Calculated properties

r²SCAN+rVV10 run on Rb2AcNpTe4 (P2/m, monoclinic) finished: sizes of spin moments (with spin-orbit coupling, Np) = 3.74 μB
r²SCAN+U run on Cd3NpO6 (R-3, rhombohedral) finished: sizes of spin moments (with spin-orbit coupling, Np) = 1.00 μB
r²SCAN run on FeRhPd2Pt2 (Pmc21) finished: sizes of spin moments (with spin-orbit coupling, Fe) = 3.50 μB, sizes of spin moments (with spin-orbit coupling, Rh) = 0.53 μB, sizes of spin moments (with spin-orbit coupling, Pd) = 0.22 μB, sizes of spin moments (with spin-orbit coupling, Pt) = 0.26 μB, net spin moment (with spin-orbit coupling) = 4.82 μB per formula unit
r²SCAN run on MnAu5Al2 (Pbam, orthorhombic) finished: sizes of spin moments (with spin-orbit coupling, Mn) = 4.06 μB
r²SCAN+U+rVV10 run on KHgMn2Cl8 (P-1, triclinic) finished: sizes of spin moments (with spin-orbit coupling, Mn) = 4.15 μB, net spin moment (with spin-orbit coupling) = 9.00 μB per formula unit
r²SCAN+rVV10 run on K2MgU2Se6 (C2/m, monoclinic) finished: sizes of spin moments (with spin-orbit coupling, U) = 1.88 μB, net spin moment (with spin-orbit coupling) = 3.78 μB per formula unit
r²SCAN+U run on NaCa2PuO6 (P2_1/c, monoclinic) finished: sizes of spin moments (with spin-orbit coupling, Pu) = 1.12 μB, net spin moment (with spin-orbit coupling) = 0.97 μB per formula unit
r²SCAN run on Co4Ni15Pt (P4/mmm, tetragonal) finished: sizes of spin moments (with spin-orbit coupling, Co) = 2.04 μB, sizes of spin moments (with spin-orbit coupling, Pt) = 0.29 μB, net spin moment (with spin-orbit coupling) = 18.72 μB per formula unit
r²SCAN run on Bi2MnPtO8 (Cmmm, orthorhombic) finished: sizes of spin moments (with spin-orbit coupling, Mn) = 2.96 μB
r²SCAN run on LiMnPuO6 (P-31c, trigonal) finished: sizes of spin moments (with spin-orbit coupling, Mn) = 2.40 μB, sizes of spin moments (with spin-orbit coupling, Pu) = 1.17 μB, net spin moment (with spin-orbit coupling) = 3.94 μB per formula unit
r²SCAN run on Sr2CoAuN (P4/mmm, tetragonal) finished: sizes of spin moments (with spin-orbit coupling, Co) = 1.30 μB
r²SCAN run on ZrRuPtIn (F-43m) finished: sizes of spin moments (with spin-orbit coupling, Ru) = 0.83 μB